Simulation summary

Calculations on monoclinic germane in C2/c, no. 15 with evGW@r2SCAN yield an absorption edge at α = 10 μm⁻¹ of 5.612 eV, an optical reflectivity at a wavelength of 589 nm of 9.571 %, a n at 589 nm of 1.896, an extinction coefficient k at 589 nm of 0.000, a n at 193 nm of 2.936 and an extinction coefficient k at 193 nm of 1.838.
Calculations on triclinic Te₂O₃F₂ in P1̄, no. 2 (+3.6% uniaxial strain along [100]) with OFR2 yield an absorption edge at α = 10 μm⁻¹ of 3.762 eV, an optical reflectivity at a wavelength of 589 nm of 15.09 %, a n at 589 nm of 2.270, an extinction coefficient k at 589 nm of 0.000, a n at 193 nm of 2.067 and an extinction coefficient k at 193 nm of 1.184.
Calculations on cubic LiCu₃ZrTe₄ (lithium copper zirconium telluride) in P4̄3m, no. 215 (+1.2% shear strain between [001] and [110]) with r²SCAN yield an absorption edge at α = 10 μm⁻¹ of 2.205 eV, an optical reflectivity at a wavelength of 589 nm of 34.62 %, a n at 589 nm of 3.841, an extinction coefficient k at 589 nm of 0.253, a n at 193 nm of 2.070 and an extinction coefficient k at 193 nm of 1.520.
With r²SCAN, we obtain for trigonal Rb₂MoF₆ (rubidium molybdenum fluoride) in P3̄m1, no. 164 an absorption edge at α = 10 μm⁻¹ of 5.101 eV, an optical reflectivity at a wavelength of 589 nm of 5.213 %, a n at 589 nm of 1.592, an extinction coefficient k at 589 nm of 0.000, a n at 193 nm of 1.529 and an extinction coefficient k at 193 nm of 0.199.
Calculations on Y2SiCrO8 in I-4 (at 6 GPa) with revPBE0 yield an absorption edge at α = 10 μm⁻¹ of 2.974 eV, an optical reflectivity at a wavelength of 589 nm of 15.65 %, a n at 589 nm of 2.309, an extinction coefficient k at 589 nm of 0.000, a n at 193 nm of 1.729 and an extinction coefficient k at 193 nm of 0.644.
With B3LYP, we obtain for tetragonal BaAgPTe₄ in I4̄, no. 82 an absorption edge at α = 10 μm⁻¹ of 2.077 eV, an optical reflectivity at a wavelength of 589 nm of 32.49 %, a n at 589 nm of 3.555, an extinction coefficient k at 589 nm of 0.560, a n at 193 nm of 1.794 and an extinction coefficient k at 193 nm of 1.392.
Calculations on ilmenite-type ZnSnO3 in R-3 (+1.5% shear strain between [11-20] and [0001]) with HSE06 yield an absorption edge at α = 10 μm⁻¹ of 4.549 eV, an optical reflectivity at a wavelength of 589 nm of 10.60 %, a n at 589 nm of 1.965, an extinction coefficient k at 589 nm of 0.000, a n at 193 nm of 2.164 and an extinction coefficient k at 193 nm of 0.415.
Calculations on tetragonal barium zirconate in I4/mcm, no. 140 (+6.75% shear strain between [100] and [001]) with optPBE-vdW yield an absorption edge at α = 10 μm⁻¹ of 3.962 eV, an optical reflectivity at a wavelength of 589 nm of 15.51 %, a n at 589 nm of 2.300, an extinction coefficient k at 589 nm of 0.000, a n at 193 nm of 1.850 and an extinction coefficient k at 193 nm of 1.338.
Calculations on Sr8SnPbO12 in R-3 with mBJ yield an absorption edge at α = 10 μm⁻¹ of 4.003 eV, an optical reflectivity at a wavelength of 589 nm of 9.268 %, a n at 589 nm of 1.875, an extinction coefficient k at 589 nm of 0.000, a n at 193 nm of 2.098 and an extinction coefficient k at 193 nm of 0.801.
With DD-PBE0, we obtain for cubic CaGeTe₂ in Fd3̄m, no. 227 an absorption edge at α = 10 μm⁻¹ of 2.148 eV, an optical reflectivity at a wavelength of 589 nm of 44.36 %, a n at 589 nm of 4.968, an extinction coefficient k at 589 nm of 0.310, a n at 193 nm of 0.622 and an extinction coefficient k at 193 nm of 1.671.
With PBEsol+D3(BJ), we obtain for monoclinic Be₂Si₂PAs₃ in C2, no. 5 an absorption edge at α = 10 μm⁻¹ of 2.714 eV, an optical reflectivity at a wavelength of 589 nm of 35.24 %, a n at 589 nm of 3.921, an extinction coefficient k at 589 nm of 0.046, a n at 193 nm of 1.412 and an extinction coefficient k at 193 nm of 2.839.
Calculations on trigonal Cd₂Mg₂Se₃Te in P3m1, no. 156 with PBE0 yield an absorption edge at α = 10 μm⁻¹ of 3.892 eV, an optical reflectivity at a wavelength of 589 nm of 16.65 %, a n at 589 nm of 2.378, an extinction coefficient k at 589 nm of 0.022, a n at 193 nm of 2.588 and an extinction coefficient k at 193 nm of 1.527.
With evGW@r2SCAN, we obtain for monoclinic PtSi₂O₄ in P2₁/c, no. 14 an absorption edge at α = 10 μm⁻¹ of 4.649 eV, an optical reflectivity at a wavelength of 589 nm of 14.04 %, a n at 589 nm of 2.198, an extinction coefficient k at 589 nm of 0.000, a n at 193 nm of 2.475 and an extinction coefficient k at 193 nm of 0.567.
Calculations on orthorhombic In₅As₃S₃ in Pmm2, no. 25 with AK13 yield an absorption edge at α = 10 μm⁻¹ of 2.602 eV, an optical reflectivity at a wavelength of 589 nm of 24.73 %, a n at 589 nm of 2.946, an extinction coefficient k at 589 nm of 0.289, a n at 193 nm of 1.835 and an extinction coefficient k at 193 nm of 1.985.
With TASK, we obtain for tetragonal lead-tin yellow type I in I4/mmm, no. 139 (at 3 GPa) an absorption edge at α = 10 μm⁻¹ of 3.819 eV, an optical reflectivity at a wavelength of 589 nm of 16.04 %, a n at 589 nm of 2.336, an extinction coefficient k at 589 nm of 0.000, a n at 193 nm of 2.508 and an extinction coefficient k at 193 nm of 1.375. In experiments on Pb2SnO4 (lead-tin yellow type I, P42/mbc) at ambient pressure, the refractive index is 2.29 (at 589 nm).
Calculations on KNaPo in P4/nmm with HSE06 yield an absorption edge at α = 10 μm⁻¹ of 3.155 eV, an optical reflectivity at a wavelength of 589 nm of 18.70 %, a n at 589 nm of 2.517, an extinction coefficient k at 589 nm of 0.113, a n at 193 nm of 1.334 and an extinction coefficient k at 193 nm of 1.667.
With r²SCAN, we obtain for monoclinic AuP₃O₈ in C2/m, no. 12 an absorption edge at α = 10 μm⁻¹ of 5.946 eV, an optical reflectivity at a wavelength of 589 nm of 6.960 %, a n at 589 nm of 1.717, an extinction coefficient k at 589 nm of 0.000 and a n at 193 nm of 2.035.
Calculations on CO2 in R-3c (at 1 GPa) with r²SCAN yield an absorption edge at α = 10 μm⁻¹ of 8.524 eV, an optical reflectivity at a wavelength of 589 nm of 4.444 %, a n at 589 nm of 1.534, an extinction coefficient k at 589 nm of 0.000, a n at 193 nm of 1.746 and an extinction coefficient k at 193 nm of 0.000. Experimentally, CO2 (solid, Pa-3) at ambient pressure has a refractive index of 1.41 (at 589 nm).
With GW (G₀W₀@HSE06), we obtain for orthorhombic RhAsS in Pmn2₁, no. 31 an absorption edge at α = 10 μm⁻¹ of 2.255 eV, an optical reflectivity at a wavelength of 589 nm of 42.78 %, a n at 589 nm of 4.772, an extinction coefficient k at 589 nm of 0.207, a n at 193 nm of 1.938 and an extinction coefficient k at 193 nm of 2.615.
Calculations on SrNiH6 in R-3m with HSE06 yield an absorption edge at α = 10 μm⁻¹ of 3.714 eV, a n at 589 nm of 2.217, an extinction coefficient k at 589 nm of 0.000, a n at 193 nm of 1.648 and an extinction coefficient k at 193 nm of 1.136.
With HSE06, we obtain for monoclinic Rb₂Na₂Au₂SbP in Pm, no. 6 an absorption edge at α = 10 μm⁻¹ of 1.837 eV, an optical reflectivity at a wavelength of 589 nm of 34.28 %, a n at 589 nm of 3.641, an extinction coefficient k at 589 nm of 0.788, a n at 193 nm of 1.095 and an extinction coefficient k at 193 nm of 1.546.
With HSE06+D3, we obtain for AgH4WNTe4 in I-4 an absorption edge at α = 10 μm⁻¹ of 1.443 eV, an optical reflectivity at a wavelength of 589 nm of 30.26 %, a n at 589 nm of 2.829, an extinction coefficient k at 589 nm of 1.251, a n at 193 nm of 1.988 and an extinction coefficient k at 193 nm of 1.406.
Calculations on tetragonal CaBeZn₂S₄ (calcium beryllium zinc sulfide) in I4̄2m, no. 121 with PBEsol yield an absorption edge at α = 10 μm⁻¹ of 3.398 eV, an optical reflectivity at a wavelength of 589 nm of 20.73 %, a n at 589 nm of 2.672, an extinction coefficient k at 589 nm of 0.001, a n at 193 nm of 2.007 and an extinction coefficient k at 193 nm of 1.658.
Calculations on BaSn2O3 in C2/c (at 2 GPa) with HSE06 yield an absorption edge at α = 10 μm⁻¹ of 2.415 eV, an optical reflectivity at a wavelength of 589 nm of 21.58 %, a n at 589 nm of 2.732, an extinction coefficient k at 589 nm of 0.081, a n at 193 nm of 1.923 and an extinction coefficient k at 193 nm of 1.131.
Calculations on alpha-tellurium dioxide (+1% biaxial strain in the (001) plane) with PBEsol yield an absorption edge at α = 10 μm⁻¹ of 3.044 eV, an optical reflectivity at a wavelength of 589 nm of 22.23 %, a n at 589 nm of 2.785, an extinction coefficient k at 589 nm of 0.000, a n at 193 nm of 2.047 and an extinction coefficient k at 193 nm of 1.559. Experimentally, unstrained TeO2 (P41212) has a refractive index of 2.27 (at 633 nm).
With EV93, we obtain for Ca3CdO4 in Pmmm an absorption edge at α = 10 μm⁻¹ of 4.033 eV, an optical reflectivity at a wavelength of 589 nm of 12.19 %, a n at 589 nm of 2.073, an extinction coefficient k at 589 nm of 0.000, a n at 193 nm of 2.127 and an extinction coefficient k at 193 nm of 0.790.
Calculations on epsilon-molybdenum trioxide with r²SCAN yield an absorption edge at α = 10 μm⁻¹ of 3.403 eV, an optical reflectivity at a wavelength of 589 nm of 20.44 %, a n at 589 nm of 2.650, an extinction coefficient k at 589 nm of 0.000, a n at 193 nm of 1.558 and an extinction coefficient k at 193 nm of 1.276. In the lab, MoO3 (Pnma) shows a refractive index of 2.3.
With SCAN, we obtain for orthorhombic BeHg₃TeS₃ in Amm2, no. 38 an absorption edge at α = 10 μm⁻¹ of 1.973 eV, an optical reflectivity at a wavelength of 589 nm of 30.17 %, a n at 589 nm of 3.314, an extinction coefficient k at 589 nm of 0.611, a n at 193 nm of 2.111 and an extinction coefficient k at 193 nm of 1.567.
Calculations on trigonal Hf₂TiS₅Se in P3m1, no. 156 with HSE06+D3(BJ) (remark: doubtful) yield an absorption edge at α = 10 μm⁻¹ of 2.155 eV, an optical reflectivity at a wavelength of 589 nm of 33.04 %, a n at 589 nm of 3.649, an extinction coefficient k at 589 nm of 0.430, a n at 193 nm of 2.359 and an extinction coefficient k at 193 nm of 1.499.
Calculations on rhombohedral SiNH₆F in R3m, no. 160 (at 1 GPa) with B3PW91 yield an absorption edge at α = 10 μm⁻¹ of 8.543 eV, an optical reflectivity at a wavelength of 589 nm of 4.361 %, a n at 589 nm of 1.528, an extinction coefficient k at 589 nm of 0.000, a n at 193 nm of 1.686 and an extinction coefficient k at 193 nm of 0.000.
Calculations on tetragonal InAl₄As₄Sb in I4̄m2, no. 119 with HSE06 yield an absorption edge at α = 10 μm⁻¹ of 2.776 eV, an optical reflectivity at a wavelength of 589 nm of 29.70 %, a n at 589 nm of 3.393, an extinction coefficient k at 589 nm of 0.091, a n at 193 nm of 1.549 and an extinction coefficient k at 193 nm of 2.829.
Calculations on rhombohedral Sc₃InO₆ (scandium indium oxide) in R3, no. 146 (on the lattice of Sc3VO6) with r²SCAN yield an absorption edge at α = 10 μm⁻¹ of 5.363 eV, an optical reflectivity at a wavelength of 589 nm of 12.67 %, a n at 589 nm of 2.106, an extinction coefficient k at 589 nm of 0.000, a n at 193 nm of 2.712 and an extinction coefficient k at 193 nm of 1.045.